1. MgCp2 adsorbed on a free sheet of graphene, coverage 0.77 per nm², intact: r2SCAN+rVV10 (remark: not checked against measurements) electronic adsorption energy ΔE_ads, exothermic negative -0.46 eV
2. rutile-structured TiO2 with 2 aluminum substituted for titanium and 1 missing oxygen atom per 16 formula units, most stable configuration found, (110)-oriented film coherently strained on SnO2, P1 symmetry, ideal rutile axes with a ≤ b: r2SCAN+rVV10 (remark: not checked against measurements; the rutile cell can't hold a distortion that may lower it; for one orientation of the dopants) lattice constant a 4.543 Å, b-axis lattice constant 4.580 Å, c lattice parameter 3.201 Å, volume per formula unit 33.24 Å^3, greatest deviation of any interaxial angle from 90° 3.6 deg